DFT results

Within vdW-DF2, BuNH2 adsorbed on bare Ru(0001) (0.99 intact molecules per nm²) is found to have a closest bonding distance of adsorbate N to surface Ru of 2.32 Å. Within transition-state theory on r²SCAN+rVV10, benzoic acid adsorbed on a-SiO2 slab with 4.1 surface OH per nm² (at a gas pressure of 10 Pa, in a 1.45 nm² simulation cell) (remark: not checked against measurements; one patch of a glass that a learned potential made; the slab has a lower form) is found to have a common logarithm of the fraction of sites occupied by the intact molecule at equilibrium at 250 °C, disregarding reactions of -1.8. A top Fe atom (originally bonded to 5 Cl) carrying 1 acac (the surface has 1 Cl fewer) on FeCl2(10-14) (1.50 nm² cell) was studied in r²SCAN+rVV10, where its net Bader charge on the Fe atom equals 1.34 e, its total Bader charge on the ligands equals -0.66 e, its distance the Fe atom is displaced outwards equals 0.06 Å, its d_min(Fe–surface) equals 2.39 Å and its number of bonds anchoring the iron atom to the surface that remain equals 4. Within transition-state theory on r²SCAN+rVV10 with PBEsol's prefactor, a single adatom of Cu on Mo(110) with one quarter of its top-layer sites taken by Co (remark: not checked against measurements; the added element's arrangement is assumed; the prefactor is assumed, and may be tenfold off) is found to have an atomic exchange rate per path, adatom with surface atom, at 25 °C of 2.5e-11 s⁻¹, an atomic exchange rate per path, adatom with surface atom, at 100 °C of 1.1e-06 s⁻¹, an atomic exchange rate per path, adatom with surface atom, at 250 °C of 0.20 s⁻¹ and an atomic exchange rate per path, adatom with surface atom, at 400 °C of 170 s⁻¹.